Computed values

formula & space group & system & functional & result \\
\hline
Al₃Cu₇Ru₂ & P3m1 & neutral aluminum antisite on the ruthenium site (AlRu) (next to 4 Al, 9 Cu and 1 Ru), 36-atom cell & r²SCAN+SOC & density of states within about 0.4 eV of the Fermi energy 0.414 states/eV per atom \\
Sc3RhGaAl2Ge2 & Amm2 & - & rev-vdW-DF2 & density of states within about 0.4 eV of the Fermi energy 0.353 states/eV per atom \\
Al₂CuO₄ & I4₁/amd & phosphorus atom occupying an aluminum lattice site (PAl), 1 in 8 & PBEsol+SOC & density of states within about 0.4 eV of the Fermi energy 0.431 states/eV per atom; total spin moment m_s of the cell 1.98 μ_B; largest single-site spin moment (m_max) 0.396 μ_B; largest single-atom μ_orb (magnitude) 0.106 μ_B \\
FeMn₂Sn₃ & Cmmm & cadmium atom occupying a tin lattice site (CdSn) (site 1 of 2), 1 in 18 & r²SCAN & density of states within about 0.4 eV of the Fermi energy 0.532 states/eV per atom; spin polarization near the Fermi level -14.83 %; total spin moment m_s of the cell 52.23 μ_B; largest single-site spin moment (m_max) 3.549 μ_B \\
LaRh2Zn5 & Immm & Ga substituting for Zn (9-fold site), 1 in 20 & HISS & density of states within about 0.4 eV of the Fermi energy 0.376 states/eV per atom \\
FePt₂Ta & P4/mmm & - & GGA-PBEsol & density of states within about 0.4 eV of the Fermi energy 0.601 states/eV per atom; spin polarization near the Fermi level -50.70 %; largest single-site spin moment (m_max) 1.225 μ_B \\
Ag₄LaMg₈ & I4/mmm & neutral magnesium vacancy (VMg) (14-fold site), 52-atom cell & r²SCAN-L & density of states within about 0.4 eV of the Fermi energy 0.532 states/eV per atom \\
BaPt2Au3 & P6/mmm & neutral Pt vacancy, 36-atom cell & GGA-PBEsol & density of states within about 0.4 eV of the Fermi energy 0.416 states/eV per atom \\
CuLa₃ & Pnma & - & r²SCAN+SOC & density of states within about 0.4 eV of the Fermi energy 1.176 states/eV per atom \\
TaGe2 & P6222 & - & optB86b-vdW & density of states within about 0.4 eV of the Fermi energy 0.321 states/eV per atom \\
AgSbTe₂ & P3̄m1 & neutral silver antisite on the antimony site (AgSb) (site 2 of 2), 36-atom cell & TM & density of states within about 0.4 eV of the Fermi energy 0.445 states/eV per atom \\
GeH₆Zn & R3̄ & - & MS-B86bl & density of states within about 0.4 eV of the Fermi energy 0.097 states/eV per atom \\